First-principles data

Compound & System & Functional & Remark & Result \\
\hline
wurtzite AlN with Zn on 16.7% of the cation sites and Hf on 16.7% of the cation sites & (0001) film at -2% biaxial strain, one quasi-random Al32Zn8Hf8N48 cell, lowest unconstrained path found for polarization reversal in 48 formula units & r2SCAN+rVV10 & - & cell volume per cation at the saddle point 22.48 Å³; c/a at the transition state 1.662; calculated band gap (at the transition state) 2.05 eV \\
polar orthorhombic HfO2 with Ti substituting for 6.25% of the cations & (001)-oriented film at +1% epitaxial strain, biaxial, one Hf30Ti2O64 special quasirandom structure, uniform switching in which polar layers become spacers and vice versa & r2SCAN+rVV10 & - & cell volume per cation at the saddle point 33.67 Å³; calculated band gap (at the transition state) 3.25 eV \\
polar orthorhombic Hf0.5Zr0.5O2 with Sn substituting for 6.25% of the cations & film constrained in plane to the (001) net of the polar phase, biaxially strained by +2%, own lowest-energy orientation, alloy modeled by one Hf15Zr15Sn2O64 SQS & r2SCAN+rVV10 & - & crystal volume per cation-sublattice site 34.32 Å³; mean in-plane stress (tensile positive) 5.4 GPa \\
vacancy-compensated Lu-doped ZrO2 in the antipolar Pbca structure, 6.25% Lu on cation sites, 1.56% V_O on O sites & film constrained in plane to the (001) net of the polar phase, biaxially strained by 0%, own lowest-energy orientation, alloy modeled by one Zr30Lu2O63 SQS & r2SCAN+rVV10 & - & crystal volume per cation-sublattice site 33.78 Å³; mean in-plane stress (tensile positive) -1.0 GPa \\
NaCl-type AlN with 4.17% Sr and 4.17% Ti substitution on the cation sublattice & fully relaxed Al44Sr2Ti2N48 supercell, one special quasi-random structure & r2SCAN+rVV10 & - & crystal volume per cation-sublattice site 17.35 Å³ \\
wurtzite GaN co-doped with Zn (12.5% of cation sites) and W (4.17% of cation sites) & zero pressure, single Ga40Zn6W2N48 SQS realization, lowest switching path found with all atoms free to move independently, 48 f.u. & r2SCAN+rVV10 & - & cell volume per cation at the saddle point 23.56 Å³; c/a at the transition state 1.639; calculated band gap (at the transition state) 1.36 eV \\
tetragonal polymorph of Hf0.5Zr0.5O2 (P42/nmc) with 6.25% of its cation sites taken by Sr and 12.5% by Nb & fully relaxed Hf13Zr13Nb4Sr2O64 supercell, one special quasi-random structure & r2SCAN+rVV10 & the tetragonal cell is distorted, and is tetragonal only on average & crystal volume per cation-sublattice site 34.41 Å³ \\
wurtzite AlN with Mg on 16.7% of the cation sites and Ti on 16.7% of the cation sites & (0001) film at +2% biaxial strain, one quasi-random Al32Mg8Ti8N48 cell, lowest unconstrained path found for polarization reversal in 48 formula units & r2SCAN+rVV10 & - & cell volume per cation at the saddle point 22.47 Å³; c/a at the transition state 1.512; calculated band gap (at the transition state) 1.81 eV \\